Calculated properties

A metal with a share of the trapped electrons at an O vacancy holding one H (charge -1; with two electrons trapped on metals) in InGaZnO$_{4}$ (amorphous) was studied in r2SCAN meta-GGA (remark: such values missed their lab check; a learned potential made the glass; some sites may ionize in a larger cell; some sites aren't minima in HSE06; some sites include a lasting rearrangement of the glass; most sites are probably less stable than at charge +1), where its absolute ⁷¹Ga C_Q (mean of 36 sites where that metal is Ga) equals 21.0 MHz, its absolute ⁷¹Ga C_Q (lowest of 36 sites where that metal is Ga) equals 10.5 MHz, its maximum absolute ⁷¹Ga quadrupolar coupling constant C_Q among 36 sites where that atom is Ga equals 40.4 MHz and its 1σ scatter in the magnitude of C_Q(⁷¹Ga) over 36 sites occupied by Ga equals 6.9 MHz.